Computed values

r2SCAN run on orthorhombic TlZr3N [Cmcm, #63] finished: compression modulus = 135 GPa
r2SCAN+rVV10 run on 1T-GeTe2 [P-3m1], (11-21) surface finished: work function Φ = 4.9 eV
r2SCAN run on LuMoSi [Pnma] finished: average interband ε2 from 800 to 2500 nm = 25.7, volume-normalized absorption cross-section of a small spherical particle in water, averaged over λ = 700–1350 nm = 4.3 μm² per μm³, volume-normalized absorption cross-section of a small spherical particle in water, averaged over λ = 400–700 nm = 11.6 μm² per μm³
r2SCAN run on ErFe2Al [P63/mmc], (0001) surface finished: surface formation energy = 1.8 J/m^2
r2SCAN run on hexagonal Zr3O [P6322, #182] finished: mass per unit volume = 6.70 g/cm3, decomposition energy (negative if stable) = 7 meV/atom, cohesive energy = 6.49 eV atom⁻¹, N(EF) = 0.69 per eV per atom
r2SCAN run on rhombohedral Cu3RhCa2 [R-3m, #166] finished: calculated bandgap = 0.0 eV
r2SCAN run on hexagonal SnZnLu [P63mc, #186] finished: volume per atom = 21 Å³/atom
r2SCAN run on orthorhombic Ga2InN3 [Cmc21, #36], (010) slab finished: ionisation energy = 5.6 eV
the Bethe-Salpeter equation for an X-ray absorption spectrum (on r2SCAN's bands) run on orthorhombic Ti3O3N2 [Cmcm, #63] finished: σ_abs at the first N K-edge XAS peak (BSE) = 2.50 Mb
PBEsol, from the optical spectrum run on Cr2C [P-31m], wavelength: 633, thickness: 10 finished: intraband plasma frequency = 3.98 eV
Boltzmann equation in r2SCAN, with Li's mass set to 63.5 run on tetragonal Ga2AgLiS4 [I-4, #82], temperature: 300, mass of: Li, mass: 63.5 finished: r2SCAN Boltzmann-transport lattice thermal conductivity κ_lat at room temperature, averaged over x, y and z, with the mass of one element artificially changed = 3.01 W/m-K, lattice thermal conductivity along the most conductive direction at room temperature (BTE, r2SCAN, atomic mass of one element changed) = 3.10 W/m-K, lowest directional κL at room temperature (r2SCAN, phonon BTE, mass of one element altered) = 2.82 W/m-K, lattice thermal conductivity anisotropy κ_max/κ_min at room temperature with one element's mass changed (BTE, r2SCAN) = 1.10, mean phonon thermal conductivity of the isotopically pure crystal at room temperature from the Boltzmann transport equation in r2SCAN, with the mass of one element altered = 3.04 W/m-K, mean relative phonon linewidth at room temperature (BTE, r2SCAN, one element's mass changed) = 2.12 %
r2SCAN run on monoclinic Mo3Y2Si4 [P21/c, #14] finished: total magnetic moment per atom = 0.0 Bohr magnetons per atom